First-principles data

AsLiSe$_2$Y$_2$ (P$\bar{3}$m1, no. 164)
functional: HSE06
calculated minimum direct band gap: 2.22 eV
calculated density: 4.90 g/cc
decomposition energy (negative if stable): 5 meV per atom

ordered AgSe$_{3.5}$S$_{5.5}$ (P1, no. 1)
functional: PBE
calculated density: 2.79 g/cc
decomposition energy (negative if stable): 47 meV per atom
E$_{coh}$ per atom: 2.82 eV per atom

ordered K$_{0.5}$Li$_{0.5}$MnO$_2$ (P2$_1$/m, no. 11)
functional: r²SCAN+U+rVV10
mean atomic volume: 11.1 Å^3/atom

SrHgS2 (R-3m)
functional: HSE06
calculated minimum direct band gap: 2.25 eV
calculated density: 6.10 g/cc
decomposition energy (negative if stable): 189 meV per atom

IrSi$_2$V$_5$ (Pmmm, no. 47)
functional: r2SCAN
maximum atomic magnetic moment μ$_{max}$: 0.43 μ_B
saturation magnetic polarisation J$_s$: 0.00 T
modulus of the electron spin polarization P(E$_F$): 0.0 %
energy of the lowest non-ferromagnetic order relative to the ferromagnetic state: -2 meV per magnetic atom

LaH(CN$_2$) (P2$_1$/m, no. 11)
functional: r²SCAN+rVV10
mean atomic volume: 12.9 Å^3/atom

BCuS$_2$ (I$\bar{4}$2d, no. 122)
functional: r2SCAN
E$_{form}$: -0.45 eV per atom

BiLuO$_3$ (R3c, no. 161)
functional: r²SCAN+rVV10
magnetic moment per atom: 0.00 μB/atom

Ge$_3$MnSc$_5$ (P6$_3$/mcm, no. 193)
functional: r2SCAN
calculated density: 4.77 g/cc
E$_{coh}$ per atom: 4.52 eV per atom
electronic DOS g(E$_F$): 0.62 per eV per atom

BrHgI (Pmn2$_1$, no. 31)
functional: r²SCAN+rVV10
E$_{form}$: -0.44 eV per atom

PtGeBr6 (R-3)
functional: r²SCAN+rVV10
magnetic moment per atom: 0.00 μB/atom

Au$_2$Ba (P6/mmm, no. 191)
functional: r2SCAN
incompressibility: 51 GPa

HO$_2$Rh (P2$_1$3, no. 198)
functional: r²SCAN+rVV10
magnetic moment per atom: 0.00 μB/atom

Eu2Rh2Ge (Immm)
functional: PBE
E$_{form}$: -0.67 eV per atom

MoO$_4$Sr (I222, no. 23)
functional: r2SCAN
calculated density: 4.57 g/cc
E$_{coh}$ per atom: 5.87 eV per atom
observed: MoO4Sr (I41/a): density = 4.662 g/cm³ (298 K)

Mn$_2$Se$_3$V (P6$_3$/mcm, no. 193)
functional: r2SCAN
magnetic moment per atom: 0.00 μB/atom

BeLiSb (P6$_3$mc, no. 186)
functional: r²SCAN+rVV10
E$_{form}$: -0.33 eV per atom

Ge$_2$InLiP$_4$ (I$\bar{4}$, no. 82)
functional: r²SCAN+rVV10
calculated density: 3.82 g/cc
decomposition energy (negative if stable): 2 meV per atom
E$_{coh}$ per atom: 3.59 eV per atom

AcCs$_2$Se$_2$ (R$\bar{3}$m, no. 166), compare: mixture
functional: BEEF-vdW
formation energy calculated with the BEEF-vdW functional: -1.448 eV per atom
Bayesian error estimate for the energy of formation (BEEF-vdW): 0.123 eV per atom
uncertainty in the energy above the competing-phase mixture: 16 meV per atom
fraction of ensemble samples in which its formation from the competing phases is energetically favourable: 1 %

γ-Ag$_2$O$_4$W (Fd$\bar{3}$m, no. 227)
functional: r²SCAN+rVV10
calculated density: 7.69 g/cc
decomposition energy (negative if stable): 31 meV per atom
E$_{coh}$ per atom: 5.13 eV per atom
observed: Ag2O4W (high-temperature, Pnn2): density = 7.88 g/cm³

BrClPt (Pmn2$_1$, no. 31)
functional: r²SCAN+rVV10
calculated density: 7.05 g/cc
decomposition energy (negative if stable): 66 meV per atom
E$_{coh}$ per atom: 3.35 eV per atom

PbI2 (Fm-3m)
functional: r²SCAN+rVV10
E$_{form}$: -0.62 eV per atom
observed: PbI2 (CdI2 type, P-3m1): formation enthalpy = -41.85 kcal/mol (298 K)

As$_2$CuFe$_2$Li (P4/nmm, no. 129)
functional: r2SCAN
remark: the magnetic order is undecided
magnetic moment per atom: 0.86 μB/atom

VMnKO4 (No. 63)
functional: r²SCAN+U
E$_{form}$: -2.29 eV per atom